Simulation summary

DFT-PBEsol gives cubic Ru3CoV4 in Im-3m, cubic a mixing energy relative to VRu and VCo in the Pm-3m structure of -1.230 meV/atom, a Poisson's ratio νH in the Hill approximation of 0.351, a polycrystalline longitudinal sound velocity of 6.383 km s⁻¹, a transverse elastic wave velocity in the polycrystal of 3.061 km s⁻¹ and a Debye temperature from elastic constants of 437.8 K.
r²SCAN+rVV10 predicts that cubic RuCo3V4 in Im-3m, cubic (remark: doubtful: the cells may be in different spin or electronic states, so their differences needn't come from the stated change) has a mixing energy relative to VRu and VCo in the Pm-3m structure of -2.316 meV/atom.
PET-OMat-S (machine-learned potential) predicts that tetragonal RuCoV2 in P4/mmm, tetragonal has a mixing energy relative to VRu and VCo in the Pm-3m structure of 10.77 meV/atom.